Compound	Space group	System	Theory	Remark	Result
ordered Hf0.5Zr0.5O2	Pc	missing oxygen atom complexed with hydrogen at an interstitial site, polar o-phase, (001) planes stacked Hf/Zr/Hf/Zr, q = -3, O site with 2 × d(Zr–O) of 2.04–2.16 Å and 1 × d(Hf–O) of 2.13 Å	r2SCAN	such values missed their lab check, which had only other elements	initial-state Zr 3d core-level shift ΔE_B with respect to the perfect crystal for the atom at 1.9 Å from the defect centre -1.80 eV; initial-state Zr 3d core-level shift ΔE_B with respect to the perfect crystal for the atom at 2.1 Å from the defect centre -1.89 eV; initial-state Zr 3d core-level shift ΔE_B with respect to the perfect crystal for the atom at 3.6 Å from the defect centre -0.38 eV
monoclinic ZrO2	-	fluorine substituting for oxygen, charge state +1, at the O site coordinated by 3 Zr at 2.05–2.16 Å	r2SCAN	such values missed their lab check, which had only other elements	initial-state Zr 3d core-level binding-energy shift relative to the perfect crystal (single atom 2.2 Å from the defect center, lower value of the 2 inequivalent sites at that distance) 0.35 eV; initial-state Zr 3d core-level shift (CLS, binding-energy scale) from pristine bulk for one atom in the shell 2.2 Å from the defect center, higher in value of the shell's 2 site classes 0.45 eV; initial-state Zr 3d core-level shift ΔE_B with respect to the perfect crystal for the atom at 2.3 Å from the defect centre 0.35 eV; initial-state Zr 3d core-level shift ΔE_B with respect to the perfect crystal for the atom at 3.7 Å from the defect centre 0.17 eV